PBEsol predicts that Ba2ZrTiO6 (Fm-3m) (-1.6% biaxial strain in the (110) plane) (remark: without LO-TO splitting) has a highest optical phonon frequency at Γ of 808 cm⁻¹. LDA gives HgCd₃Se₂Te₂ (Pmm2) a frequency of the lowest Γ-point optical mode (negative values denote imaginary frequencies) of 23.27 cm⁻¹.